Calculated properties

Formula; Symmetry; Case; Functional; Remark; Result
Zr₃TiS₈; P4̄3m; -; DFT (PBEsol); doubtful; mean electronic dielectric constant ε∞ 17.80
cubic double perovskite Sr₂AlTaO₆; -; -; GW (G0W0@PBE); -; computed Eg^dir 5.349 eV
Ge₅Si; Imm2; +1.5% biaxial strain in the (001) plane, other dimensions held; r2SCAN meta-GGA; doubtful; electron effective mass 0.13 mₑ
MgCd₂ZnSe₄; R3m; -; r2SCAN meta-GGA; -; directional harmonic mean hole mass ⟨1/mh*⟩⁻¹ 0.324 mₑ
AuBiAsBr; R3m; +0.8% uniaxial strain along [1-100]; DFT-LDA; -; density of electronic states g(E) within roughly 0.2 eV on either side of the Fermi level 0.123 states/eV per atom
AlB₃N₂Sb₂; P3m1; at 1 GPa; MS2; -; density of electronic states g(E) within roughly 0.2 eV on either side of the Fermi level 0.215 states/eV per atom
Cd₃ZnO₄; Pmm2; -; DFT (PBEsol); -; "volumetric mass density 6.736 g/cm^3; average nearest-neighbor distance 2.126 Å; unit cell dimension a 3.716 Å; b 4.699 Å; c lattice constant 6.587 Å; avg. NN distance at the Cd site (5 neighbors) 2.266 Å"
WMo; Pmmm; -4.5% biaxial strain in the (100) plane; MACE-MPA-0 (machine-learned potential); -; V/N 15.1 Å^3/atom